Simulation summary

Bi4 Mn3 O12 Sc1 (C2, No. 5) by r2SCAN+U => C46 1.6 GPa
C7H8ClN3O4 (Cc) by HSE06 => calculated smallest direct gap 3.10 eV, calculated band-gap energy (incl. SOC) 3.10 eV